DFT results

- Ta2Co6B in Fm-3m: MACE-MPA-0 (machine-learned potential) longitudinal acoustic velocity (polycrystalline average) 5.813 km s⁻¹, polycrystalline transverse sound velocity 3.146 km s⁻¹, Debye temperature ΘD from the average sound velocity 464.9 K
- CaMgIn in Pnma, (001) surface, 8.7 Å film: AM05 (remark: doubtful: it includes the strain energy of another functional's geometry) specific surface energy 0.89 J m-2
- CuBC4N4 in P-43m, Sb substituting for C, 1 in 16: HSE12 (remark: doubtful: a hybrid seldom loses a moment, so this one has probably kept a false state from its start) calculated widest band gap in the vicinity of the Fermi level 1.886 eV, calculated HOMO-LUMO energy gap ΔEHL 0.000 eV, total spin moment ms of the cell 0.000 μ_B, maximum site-projected spin moment 0.002 μ_B
- GdSeO3Cl in Pnma, (010) surface, 10.5 Å film: HISS E_vac − E_VBM 8.69 eV
- HfWSi, thin film exposing the (100) face, t ≈ 10 Å, outermost Hf atoms replaced with Zr: DFT (r2SCAN) D(E) averaged from about 0.2 eV below to about 0.2 eV above EF 0.581 states/eV per atom
- MnSnSe4 in P2/m, two-dimensional crystal, 3-layer-thick film: rVV10 workfunction 5.67 eV
- Ca2ZrPd9 in P4/mmm, neutral Zr-on-Ca antisite, 24-atom cell, from the pure elements: PET-OMat-S (machine-learned potential) E_f -1.43 eV
- Zr2CuSi4 in Cmcm, (001) surface, 5.5 Å film: DFT (r2SCAN) mean nearest-neighbor separation 2.492 Å, slab thickness between the outermost nuclei 3.880 Å, minimum nearest-neighbour distance 2.293 Å
- Ni7Zn3 in C2/m: DFT-PBEsol D(E) averaged from about 0.2 eV below to about 0.2 eV above EF 0.960 states/eV per atom, spin polarisation of the electronic states near the Fermi level -33.06 %, Hill-averaged shear modulus GH 76.61 GPa, VRH-averaged elastic modulus E 203.1 GPa, maximum site-projected spin moment 0.311 μ_B, Poisson's ratio (Hill) 0.326
- PtZnIn (110) surface in F-43m, film 6.5 angstroms in thickness: PET-OMAD-S (machine-learned potential) specific surface energy 0.95 J m-2
- Mg2SnSiN4 in P2_1: hybrid DFT (HSE06) calculated widest band gap in the vicinity of the Fermi level 3.670 eV, calculated HOMO-LUMO energy gap ΔEHL 3.670 eV
- ordered GaP0.5Sb0.5 in P1, neutral vacant Ga site (site 3 of 4), calculated in a cell of 32 atoms: DFT (r2SCAN) mean outward relaxation of the nearest neighbours around the defect -0.294 Å, greatest distance moved by any host atom 0.435 Å
- La3NPBi in P21/m, neutral P vacancy, 24-atom cell, from the pure elements: hybrid DFT (HSE06) (remark: doubtful: it includes the strain energy of another functional's geometry) E_f 3.90 eV
- RbTlIn2I3Cl in Pm: DFT-PBEsol heat of formation -0.90 eV/atom
- CoFeNiO4 in Imma, neutral vacant O site (next to 2 Co, 1 Fe and 1 Ni), 28-site supercell, all Δμ = 0 relative to the elemental phases: DFT-PBEsol (remark: doubtful) E_f 3.53 eV
- AlB5N6 in C2: DD-RSH-CAM calculated widest band gap in the vicinity of the Fermi level 6.014 eV, calculated HOMO-LUMO energy gap ΔEHL 6.014 eV